## TaNbO5 in Pm, +3% uniaxial strain along [001]
DFT-PBE results
computed smallest valence-to-conduction band gap at the same k-point: 2.586 eV